Calculated properties

| crystal | space group | case | method | remark | result |
|---|---|---|---|---|---|
| CTe2 | P63/mmc | - | LDA | doubtful: it includes the strain energy of another functional's geometry | energy relative to the Ibam structure 158.3 meV/atom |
| In2B3N5 | I-4m2 | - | B3LYP | - | computed band gap 2.11 eV |
| Mn2PtPdNi2 | P4/mmm | at 4 GPa | PBEsol | - | magnetic moment 1.49 μB/atom |
| VW2 | I4/mmm | - | SevenNet-0 (machine-learned potential) | - | formation energy -0.21 eV/atom |